Formula & Symmetry & Method & Enthalpy of formation [eV/atom] \\
\hline
CoMn₂FeO₆(OH)₂ & Pm & r²SCAN & -1.59 \\